Calculated properties

Calculations on the reaction SbH3(g) → SbH2* + H* (dissociative adsorption) at the two atoms of one dimer (bare Si and bare Si) on bare Si(001)-2×1 surface (2.36 nm² slab cell) with HSE06-D3(BJ)//r2SCAN+rVV10 (remark: not checked against measurements) yield a reactant adsorption energy (negative if bound) of -1.21 eV and an E(product) − E(separated reactants) of -2.80 eV.
With rev-vdW-DF2//r2SCAN+rVV10, we obtain for the etch step (*O)3Si(OH) + HBr(g) → (*O)3SiBr + H2O(g) (HBr replacing OH) on α-cristobalite SiO2(101) with 4.9 single Si-OH groups per nm² (lateral cell area of 1.63 nm²) (remark: not checked against measurements) a reactant adsorption energy before reaction (negative means binding) of -0.36 eV, an energy of reaction between the separated reactants and the separated products of 0.37 eV, a reaction energy from the separated reactants to the separated products, at the best site found of 0.24 eV, a ΔE_rxn (separated reactants → adsorbed products, before desorption) of -0.19 eV and an energy to desorb the gaseous product of 0.55 eV.